crystal  symmetry  system  theory  remark  result  expt.
monoclinic MoTa$_6$  C2/m, monoclinic  (001) surface plane, 7.2 Å film  DFT (PBE)  -  work function 3.82 eV  -
monoclinic ordered Sn$_{0.2}$Si$_{0.1}$Ge$_{0.7}$  Cm, monoclinic  neutral vacancy on the tin sublattice (V$_\text{Sn}$) (next to 4 Ge), 30-atom cell, from the pure elements  SevenNet-0 (machine-learned potential)  -  formation energy E$_f$ 1.09 eV  -
cubic Al$_2$Ba  Fd$\bar{3}$m, cubic  neutral vacancy on the aluminum sublattice (V$_\text{Al}$), 24-atom cell  r2SCAN meta-GGA  -  electronic density of states near the Fermi level (within about 0.4 eV) 0.493 states/eV per atom  -
tetragonal La$_2$H$_5$  I4$_1$/amd, tetragonal  neutral vacancy on the hydrogen sublattice (V$_\text{H}$) (12-fold site), 28-atom cell  DFT-LDA  doubtful: the average over energy may be far from the value at the Fermi level itself, and can even change the other way  electronic density of states near the Fermi level (within about 0.4 eV) 0.191 states/eV per atom  -
InGaPAs  P1  S substituting for As (site 3 of 3), 1 in 6  DFT (PBEsol)  -  a 4.099 angstrom; lattice constant b 6.700 angstrom; unit-cell parameter c 10.67 angstrom; avg. dopant–NN distance (4 neighbors) 2.560 angstrom; volumetric strain based on volume per atom -0.194 %  -
Sn4Sb2BrCl  P2/m  -  SCAN  doubtful: it includes the strain energy of another functional's geometry  energy of mixing ΔE$_{mix}$ (reference states: Sn$_2$SbCl and Sn$_2$SbBr, both in space group R$\bar{3}$m) 2.761 meV atom⁻¹  -
B20 CoSi  P213  Mn substituting for Co, 1 in 16  DFT (PBE)  -  a 4.438 angstrom; avg. dopant–NN distance (13 neighbors) 2.545 angstrom; volumetric strain based on volume per atom 0.534 %  -
L10 NiCo  P4/mmm, tetragonal  (110) surface plane, 6.9 Å film  DFT (PBEsol)  doubtful  electron spin polarization in an energy window around E$_F$ -74.21 %  -
monoclinic ordered Hf$_{0.5}$Zr$_{0.5}$O$_2$  P2$_1$/c, monoclinic  (001) surface plane, 8.1 Å film  DFT (PBE)  -  mean NN distance 2.026 angstrom; extent of the slab's atomic coordinates along the surface normal 6.908 angstrom; minimum nearest-neighbour distance 1.964 angstrom  -
Al2S3  R-3c  -  DFT-LDA  -  formation energy from the elements -1.31 eV per atom  Al2S3 (P61): formation enthalpy -724 kJ/mol (single crystal, 298 K)
orthorhombic Al$_3$PAs$_2$  Imm2, orthorhombic  aluminum-site tin (Sn$_\text{Al}$) (next to 2 As and 2 P), 1 in 15  DFT (PBE)  doubtful  substitution energy 1.78 eV  -
cubic ordered Sc$_{0.75}$In$_{0.25}$N  Pm$\bar{3}$m, cubic  neutral indium-on-scandium antisite (In$_\text{Sc}$), 32-atom cell, from the pure elements  AM05  doubtful: it includes the strain energy of another functional's geometry  formation energy E$_f$ 4.55 eV  -
MnP-type WP  Pnma, orthorhombic  (100) surface plane, 8.6 Å film  DFT (PBE)  -  work function 4.94 eV  -
Mg3ZnSSeTe2  Pm  -  DFT (PBEsol)  -  ρ$_{calc}$ 3.827 g/cm³; mean NN distance 2.526 angstrom; a 6.979 angstrom; lattice constant b 4.239 angstrom; unit-cell parameter c 7.401 angstrom; cell angle beta (conventional cell) 90.74 degrees  -
BiSbS3  Cm  sheet, 2 layers  HSE06 hybrid DFT  doubtful  E$_{vac}$ − E$_{VBM}$ 6.34 eV  -
orthorhombic Al$_2$GaP$_2$As  Imm2, orthorhombic  (010) surface plane, 7.8 Å film  DFT (PBEsol)  -  E$_{vac}$ − E$_{VBM}$ 5.45 eV  -
monoclinic Al$_3$YN$_4$  C2/m, monoclinic  -  r2SCAN meta-GGA  -  computed VBM–CBM gap 2.24 eV  -
MgCd2S2Se  P3m1  (11-20) surface, 4.2 Å film  HSE06@PBE  -  computed smallest valence-to-conduction band gap at the same k-point 3.302 eV  -
orthorhombic Ni$_2$PtFe$_3$  Cmmm, orthorhombic  (100) surface plane, 5.5 Å film  DFT-LDA  -  net magnetic moment μ 1.79 Bohr magnetons per atom  -
NiMg  Pm-3m  -  DFT (PBEsol)  -  a 3.009 angstrom  -
millerite (NiS)  R3m, rhombohedral  (11$\bar{2}$0) surface plane, 9.4 Å film  r2SCAN meta-GGA  doubtful  electronic density of states near the Fermi level (within about 0.2 eV) 0.364 states/eV per atom  -
SrAlSnH  P3m1  (11-20) surface, 6.7 Å film  HSE06 hybrid DFT  -  E$_{vac}$ − E$_{VBM}$ 4.13 eV  -
ZrTiSe4  P2/m  under -1.5% of biaxial strain in the (100) plane  PBE+D3(BJ)  -  a 5.972 angstrom; lattice constant b 3.559 angstrom; unit-cell parameter c 6.171 angstrom  -
orthorhombic ordered Ge$_{0.5}$Si$_{0.5}$O$_2$  Pmn2$_1$, orthorhombic  (100) surface plane, 7.0 Å film  HSE06@PBE  -  CBM depth below vacuum 5.43 eV  -